Calculations on gaseous Mo(NCMe) (name: (acetonitrile)molybdenum) with binary-encounter-Bethe (BEB) theory on G0W0 levels//ωB97X-D3(BJ) (remark: not checked against measurements) yield an electron-impact ionization rate coefficient (Maxwellian electrons, kT = 2 eV) of 1.5e-15 m³/s, an electron-impact ionization rate coefficient (Maxwellian electrons, kT = 3 eV) of 7.7e-15 m³/s, an electron-impact ionization rate coefficient (Maxwellian electrons, kT = 5 eV) of 3.4e-14 m³/s and an electron-impact ionization rate coefficient (Maxwellian electrons, kT = 10 eV) of 1.3e-13 m³/s.
Calculations on gaseous HfCpF2 (name: (cyclopentadienyl)difluorohafnium) with binary-encounter-Bethe (BEB) theory on G0W0 levels//ωB97X-D3(BJ) (remark: not checked against measurements) yield an electron-impact ionization rate coefficient (Maxwellian electrons, kT = 2 eV) of 9.4e-16 m³/s, an electron-impact ionization rate coefficient (Maxwellian electrons, kT = 3 eV) of 5.2e-15 m³/s, an electron-impact ionization rate coefficient (Maxwellian electrons, kT = 5 eV) of 2.7e-14 m³/s and an electron-impact ionization rate coefficient (Maxwellian electrons, kT = 10 eV) of 1.3e-13 m³/s.
With binary-encounter-Bethe (BEB) theory on G0W0 levels//ωB97X-D3(BJ), we obtain for gaseous Co(CO)2(NO)(NCMe) (name: (acetonitrile)dicarbonyl(nitrosyl)cobalt) (remark: not checked against measurements; spin-contaminated) an electron-impact ionization rate coefficient (Maxwellian electrons, kT = 2 eV) of 8.5e-16 m³/s, an electron-impact ionization rate coefficient (Maxwellian electrons, kT = 3 eV) of 4.8e-15 m³/s, an electron-impact ionization rate coefficient (Maxwellian electrons, kT = 5 eV) of 2.5e-14 m³/s and an electron-impact ionization rate coefficient (Maxwellian electrons, kT = 10 eV) of 1.3e-13 m³/s.
Calculations on gaseous Ni(CO)3(CNMe) (name: tricarbonyl(methyl isocyanide)nickel) with binary-encounter-Bethe (BEB) theory on G0W0 levels//ωB97X-D3(BJ) (remark: not checked against measurements) yield an electron-impact ionization rate coefficient (Maxwellian electrons, kT = 2 eV) of 6.9e-16 m³/s, an electron-impact ionization rate coefficient (Maxwellian electrons, kT = 3 eV) of 4.1e-15 m³/s, an electron-impact ionization rate coefficient (Maxwellian electrons, kT = 5 eV) of 2.3e-14 m³/s and an electron-impact ionization rate coefficient (Maxwellian electrons, kT = 10 eV) of 1.2e-13 m³/s.
With binary-encounter-Bethe (BEB) theory on Hartree-Fock orbitals with an ωB97M-V threshold, we obtain for gaseous TeO2Br2 (name: dibromodioxotellurium) (remark: not checked against measurements) an electron-impact ionization rate coefficient (Maxwellian electrons, kT = 2 eV) of 1.4e-16 m³/s.
Calculations on gaseous Mo(cod)(CO)3 (name: tricarbonyl(1,5-cyclooctadiene)molybdenum) with binary-encounter-Bethe (BEB) theory on G0W0 levels//ωB97X-D3(BJ) (remark: not checked against measurements) yield an electron-impact ionization rate coefficient (Maxwellian electrons, kT = 2 eV) of 2.1e-15 m³/s, an electron-impact ionization rate coefficient (Maxwellian electrons, kT = 3 eV) of 1.2e-14 m³/s, an electron-impact ionization rate coefficient (Maxwellian electrons, kT = 5 eV) of 6e-14 m³/s and an electron-impact ionization rate coefficient (Maxwellian electrons, kT = 10 eV) of 2.7e-13 m³/s.
Calculations on gaseous Si(nBu)Cl3 (name: butyltrichlorosilane) with binary-encounter-Bethe (BEB) theory on G0W0 levels//ωB97X-D3(BJ) (remark: not checked against measurements) yield an electron-impact ionization rate coefficient (Maxwellian electrons, kT = 2 eV) of 3.4e-16 m³/s, an electron-impact ionization rate coefficient (Maxwellian electrons, kT = 3 eV) of 3.7e-15 m³/s, an electron-impact ionization rate coefficient (Maxwellian electrons, kT = 5 eV) of 2.8e-14 m³/s and an electron-impact ionization rate coefficient (Maxwellian electrons, kT = 10 eV) of 1.6e-13 m³/s.
Calculations on gaseous Ir(Me-amd)(C2H4) (name: (N,N'-dimethylacetamidinato)(ethylene)iridium) with binary-encounter-Bethe (BEB) theory on G0W0 levels//ωB97X-D3(BJ) (remark: not checked against measurements) yield an electron-impact ionization rate coefficient (Maxwellian electrons, kT = 2 eV) of 3e-15 m³/s, an electron-impact ionization rate coefficient (Maxwellian electrons, kT = 3 eV) of 1.5e-14 m³/s, an electron-impact ionization rate coefficient (Maxwellian electrons, kT = 5 eV) of 6.5e-14 m³/s and an electron-impact ionization rate coefficient (Maxwellian electrons, kT = 10 eV) of 2.6e-13 m³/s.
Calculations on gaseous GeCl2(NH2) (name: amidodichlorogermanium) with binary-encounter-Bethe (BEB) theory on G0W0 levels//ωB97X-D3(BJ) (remark: not checked against measurements) yield an electron-impact ionization rate coefficient (Maxwellian electrons, kT = 2 eV) of 3.4e-16 m³/s, an electron-impact ionization rate coefficient (Maxwellian electrons, kT = 3 eV) of 2.9e-15 m³/s, an electron-impact ionization rate coefficient (Maxwellian electrons, kT = 5 eV) of 1.9e-14 m³/s and an electron-impact ionization rate coefficient (Maxwellian electrons, kT = 10 eV) of 9.6e-14 m³/s.
With binary-encounter-Bethe (BEB) theory on Hartree-Fock orbitals with an ωB97M-V threshold, we obtain for gaseous SbCl2(OtBu) (name: (tert-butoxo)dichloroantimony) (remark: not checked against measurements) an electron-impact ionization rate coefficient (Maxwellian electrons, kT = 2 eV) of 4e-16 m³/s, an electron-impact ionization rate coefficient (Maxwellian electrons, kT = 3 eV) of 3.7e-15 m³/s, an electron-impact ionization rate coefficient (Maxwellian electrons, kT = 5 eV) of 2.6e-14 m³/s and an electron-impact ionization rate coefficient (Maxwellian electrons, kT = 10 eV) of 1.5e-13 m³/s.
With binary-encounter-Bethe (BEB) theory on G0W0 levels//ωB97X-D3(BJ), we obtain for gaseous InMe2(NiPr2) (name: (diisopropylamido)dimethylindium) (remark: not checked against measurements) an electron-impact ionization rate coefficient (Maxwellian electrons, kT = 2 eV) of 1.1e-15 m³/s, an electron-impact ionization rate coefficient (Maxwellian electrons, kT = 3 eV) of 7.4e-15 m³/s, an electron-impact ionization rate coefficient (Maxwellian electrons, kT = 5 eV) of 4.5e-14 m³/s and an electron-impact ionization rate coefficient (Maxwellian electrons, kT = 10 eV) of 2.3e-13 m³/s.
With binary-encounter-Bethe (BEB) theory on Hartree-Fock orbitals with an ωB97M-V threshold, we obtain for gaseous FeS (name: iron monosulfide) (remark: not checked against measurements) an electron-impact ionization rate coefficient (Maxwellian electrons, kT = 2 eV) of 7.5e-16 m³/s, an electron-impact ionization rate coefficient (Maxwellian electrons, kT = 3 eV) of 4.5e-15 m³/s, an electron-impact ionization rate coefficient (Maxwellian electrons, kT = 5 eV) of 2.1e-14 m³/s and an electron-impact ionization rate coefficient (Maxwellian electrons, kT = 10 eV) of 8.1e-14 m³/s.